r2SCAN+rVV10 predicts that tetragonal TlCu2S2 in I4/mmm has an E_f of -0.35 eV atom⁻¹. r²SCAN predicts that monoclinic La2GaMoO6 in P21/c has an E_f of -2.87 eV atom⁻¹. r2SCAN+rVV10 gives monoclinic WSe4 in C2/c an E_f of -0.22 eV atom⁻¹. r2SCAN+rVV10 gives monoclinic cobalt(II) hydroxide in C2/m an E_f of -1.05 eV atom⁻¹. Experimentally, Co(OH)2 (brucite type, P-3m1) has a formation enthalpy of -540 kJ/mol. r2SCANh predicts that rhombohedral Ca2LuNbO6 in R3 has an E_f of -3.40 eV atom⁻¹. r²SCAN predicts that monoclinic RbFe(SeO4)2 in C2/m has an E_f of -1.11 eV atom⁻¹. r2SCAN+rVV10 predicts that rhombohedral NaLiEu2F6 in R-3 has an E_f of -3.64 eV atom⁻¹. r2SCAN+U predicts that monoclinic NiInF6 in P2/c has an E_f of -2.29 eV atom⁻¹. r²SCAN gives orthorhombic KZnMoF6 in Pmma an E_f of -2.71 eV atom⁻¹. r²SCAN gives cubic Li2CuP in F-43m an E_f of -0.56 eV atom⁻¹. r²SCAN gives chalcopyrite-type ZGP an E_f of -0.29 eV atom⁻¹. Experimentally, it has a formation enthalpy of -96.7 kJ/mol. GGA-PBE gives Nb2IrB2 in Immm an E_f of -0.70 eV atom⁻¹. GGA-PBE gives tetragonal SrUAu6Si2 in P4mm an E_f of -0.36 eV atom⁻¹. GGA-PBE predicts that cubic NdMg3 in Pm-3m has an E_f of -0.06 eV atom⁻¹. r2SCAN+U predicts that monoclinic Li10Fe9O19 in C2/m has an E_f of -1.93 eV atom⁻¹. r²SCAN predicts that Ba2ZrTeO6 in R-3 has an E_f of -2.70 eV atom⁻¹. GGA-PBE gives cubic cesium sodium yttrium fluoride in Fm-3m an E_f of -3.33 eV atom⁻¹. r²SCAN gives cubic K2CaC4 in Pn-3m an E_f of 0.23 eV atom⁻¹. r2SCAN+rVV10 gives cubic Rb2NaScBr6 in Fm-3m an E_f of -1.97 eV atom⁻¹. r²SCAN gives Fe11Co3Ir2 in P4/mmm an E_f of -0.16 eV atom⁻¹. r2SCAN+rVV10 predicts that Cs2LiCo(CN)6 in Fm-3m has an E_f of -0.27 eV atom⁻¹. GGA-PBE predicts that hexagonal V5CP3 in P63/mcm has an E_f of -0.75 eV atom⁻¹. r²SCAN gives Mn2RuPt in I4/mmm an E_f of -0.40 eV atom⁻¹. r2SCANh gives monoclinic Cs2SiS3 in C2/m an E_f of -1.36 eV atom⁻¹.